When LuZnF5 in Cm is calculated with r²SCAN, the formation energy from the elements is -3.50 eV/atom.
When Sc2TiB4H2 in R-3m is calculated with r²SCAN, the formation energy from the elements is -0.86 eV/atom.
When Ca2PtGe3 in P6/mmm is calculated with r2SCAN+rVV10, the formation energy from the elements is -0.82 eV/atom.
We ran r²SCAN on Ca2ZnMoN4 in I-4 and found that its formation energy from the elements is -0.87 eV/atom.
When RbAc2CuSeS3 in Ama2 (treated as non-magnetic) is calculated with r²SCAN, the formation energy from the elements is -1.91 eV/atom.
When Li2LaIn in F-43m is calculated with r²SCAN, the formation energy from the elements is -0.32 eV/atom.
We ran r²SCAN on NaLi3(BF4)4 in P2/m and found that its formation energy from the elements is -3.17 eV/atom.
We ran r2SCAN+D3 on BaCdCl4 in I41/a and found that its formation energy from the elements is -2.19 eV/atom.
We ran r²SCAN on Hf3B2N2 in R3m and found that its formation energy from the elements is -1.46 eV/atom.
When AlB2 in P6/mmm is calculated with GGA-PBEsol, the formation energy from the elements is -0.07 eV/atom. In experiments on AlB2 (P6/mmm), the formation enthalpy is -0.231 eV/atom (hexagonal).
When Ti2CN in P63/mmc is calculated with r²SCAN, the formation energy from the elements is -1.38 eV/atom.
When Ga7Zr3N9 in P3m1 is calculated with r²SCAN, the formation energy from the elements is -0.97 eV/atom.